Computed values

## aqueous Si-O scission with H<sub>3</sub>PO<sub>4</sub> as the etching species (Si(OH)F<sub>2</sub>-OSiH<sub>3</sub> cluster for SiO<sub>2</sub>), no further explicit waters, etchant at 1 mol/L, associative path
r²SCAN-D4/SMD//B3LYP-D4 results
remark: this method missed its lab check
Gibbs energy ΔG of the post-reactive complex relative to the reactants at infinite separation (25 °C): 33.0 kJ mol⁻¹

## hydrolytic Si–N scission mediated by aqueous NH<sub>3</sub> in a Si(OH)<sub>2</sub>F-NHSiH<sub>3</sub> cluster representing silicon nitride, 3 additional explicit H₂O, etchant at 1 mol L⁻¹, associative reaction path
ωB97M-V/C-PCM//B3LYP-D4 results
remark: this method missed its lab check
Gibbs energy ΔG of the post-reactive complex relative to the reactants at infinite separation (25 °C): -15.1 kJ mol⁻¹

## HF<sub>2</sub>⁻ attack on a Ti(OH)<sub>3</sub>-OTi(OH)<sub>3</sub> cluster representing TiO<sub>2</sub> with Ti–O bond rupture in aqueous medium, no explicit water beyond the model, etchant concentration 1 mol·L⁻¹, initial binding of the new group at the metal
PBE0-D3(BJ)/SMD//B3LYP-D4 results
remark: this method missed its lab check; includes the metal's uptake of water; the metal may hold too few waters; with so few waters the separated reactants lie too high, so the etchant seems too reactive; forms with a further bridge, which can be much lower, were left out
Gibbs energy ΔG of the post-reactive complex relative to the reactants at infinite separation (25 °C): -27.4 kJ mol⁻¹

## Si-N bond breaking by H2O at the SiF<sub>2</sub>-NH site of the silicon nitride ring model SiF<sub>2</sub>NH(SiH<sub>2</sub>NH) in water, associative reaction in pure water with 3 more waters included explicitly
DLPNO-CCSD(T)/CBS//B3LYP-D4 plus ωB97M-V/SMD solvation results
remark: this method missed its lab check
Gibbs energy ΔG of the post-reactive complex relative to the reactants at infinite separation (25 °C): -112.9 kJ mol⁻¹